Computed values

compound  space group  case  functional  strain energy per atom [meV per atom]  direction-averaged in-plane stress σ_ip (positive for tension) [GPa]
cubic Mg3CTe  Pm-3m  -2.4% equibiaxial strain in (001)  SevenNet-l3i5 (machine-learned potential)  10.73  -4.066